Simulation summary

4H-silicon carbide, hydrogen incorporated on the carbon sublattice (H_{C}), 4H polytype, quasi-cubic (k) C site, charge -1, H relaxed off the site by GGA-PBEsol (remark: from a small supercell, whose images affect the defect strongly; rough, as a distortion around the defect is nearly unstable) => stretching constant k(H–Si) for the nearest Si among atoms neighboring H or its starting site 6.7 eV/Å², longitudinal force constant between H and the 2nd nearest of the Si atoms neighboring it or its starting site 4.0 eV/Å², H–Si stretching force constant for the 3rd nearest Si among the neighbors of H and of its initial site 1.0 eV/Å², stretching constant k(H–C) for the nearest C among atoms neighboring H or its starting site 2.1 eV/Å², H–Si stretching force constant for the 4th nearest Si among the neighbors of H and of its initial site 0.7 eV/Å²